Computed values

bare W(110), reaction C4H9S* + NH3 → BuSH + NH2* at a full inhibitor layer of butanethiol (bound by BuSH → C4H9S* + ½ H2; 6.1 per nm²), 1.48 nm² cell, gas at 10 Pa; transition-state theory on r²SCAN+rVV10 (remark: this method missed its lab check on layers' densities and losses; includes a rearrangement of the surface); activation energy for reaction out of the adsorbed state from the Arrhenius equation at 250 °C 1.18 eV; log10(A / s⁻¹) for the reaction from the adsorbed state at 250 °C 13.1; lg(k/s⁻¹) for the reaction starting from the adsorbed state, 250 °C 1.7
amorphous SiO2 surface bearing 4.1 OH groups per nm², reaction [C7H5O2]* + MoO2Cl2 → Cl* + [C7H5O2]MoO2Cl at a full inhibitor layer of benzoic acid (bound by PhCOOH + OH* → C7H5O2* + H2O; 3.4 per nm²), surface cell area 1.45 nm², p = 10 Pa; transition-state theory on rev-vdW-DF2//r²SCAN+rVV10 (remark: not checked against measurements; a higher saddle may lie on the way; from a constrained structure, not a true saddle; one patch of a glass that a learned potential made; the slab has a lower form; with estimated vibrations); activation energy for reaction out of the adsorbed state from the Arrhenius equation at 400 °C 1.57 eV
bare Cu(111) surface, reaction [C3H4F3S]* + HfCl4 → Cl* + [C3H4F3S]HfCl3 at a full inhibitor layer of CF3C2H4SH (bound by CF3C2H4SH → C3H4SF3* + ½ H2; 6.1 per nm²), surface cell area 1.48 nm², p = 10 Pa; transition-state theory on rev-vdW-DF2//r²SCAN+rVV10 (remark: not checked against measurements; a higher saddle may lie on the way; a surface atom is drawn up, over an unknown barrier; an inhibitor lifts off the surface, over an unknown barrier; from a constrained structure, not a true saddle; the products lie above the transition state; with estimated vibrations); activation energy for reaction out of the adsorbed state from the Arrhenius equation at 250 °C 2.35 eV; lg(k/s⁻¹) for the reaction starting from the adsorbed state, 250 °C -9.9; base-10 logarithm of the reactive sticking coefficient, 250 °C -24.6
amorphous HfO2 surface bearing 6.7 OH groups per nm², reaction O-H* + Si(nPr)Cl3 → O-Si(nPr)Cl2* + HCl (Si(nPr)Cl3 = trichloro(propyl)silane), surface cell area 1.19 nm², p = 10 Pa; transition-state theory on rev-vdW-DF2//r²SCAN+rVV10 (remark: this method missed its lab check on sticking probabilities; a higher saddle may lie on the way; includes a rearrangement of the surface; one patch of a glass that a learned potential made; other bonds change too; the saddle may be that of another motion); activation energy for reaction out of the adsorbed state from the Arrhenius equation at 250 °C 0.37 eV; lg(k/s⁻¹) for the reaction starting from the adsorbed state, 250 °C 9.6
bare Ru(0001) surface, reaction Co(iPr-amd)2 → C16H33CoN4* + H* (by C-H scission; Co(iPr-amd)2 = bis(N,N'-diisopropylacetamidinato)cobalt), surface cell area 1.57 nm², p = 10 Pa; transition-state theory on r²SCAN+rVV10 (remark: this method missed its lab check on sticking probabilities; the adsorbed molecule has a nearly broken bond); activation energy for reaction out of the adsorbed state from the Arrhenius equation at 250 °C 0.33 eV; log10(A / s⁻¹) for the reaction from the adsorbed state at 250 °C 13.0; lg(k/s⁻¹) for the reaction starting from the adsorbed state, 250 °C 9.9
bare (100) face of TiN, reaction Co(CO)3(NO) → O* + C3CoNO3* at a full inhibitor layer of aniline (bound by aniline → C6H6N* + ½ H2; 4.5 per nm²), less one molecule per cell,, surface cell area 1.78 nm², p = 10 Pa; transition-state theory on optB88-vdW//r²SCAN+rVV10 (remark: not checked against measurements; from a constrained structure, not a true saddle; the top may be a constrained point on the way into the layer; with estimated vibrations); activation energy for reaction out of the adsorbed state from the Arrhenius equation at 250 °C 0.04 eV; lg(k/s⁻¹) for the reaction starting from the adsorbed state, 250 °C 10.6; log10 of the reverse rate constant in s⁻¹ at 250 °C 2.1; base-10 logarithm of the reactive sticking coefficient, 250 °C -3.6